Q: What does r²SCAN give for the 24 Ga atoms in a-In-Ga-O (cation ratio In:Ga = 2:1) (sample 6, generated by quenching, no defect introduced) (remark: not checked against measurements; a learned potential made the glass)?
A: The atom-to-atom spread (1σ) of the initial-state Ga 1s shift is 0.23 eV, the lowest Ga 1s core-electron binding energy (CEBE) shift from the site average in the initial-state picture is -0.41 eV and the largest upward shift of the Ga 1s core-level binding energy from its site-averaged value (initial-state model) is 0.52 eV.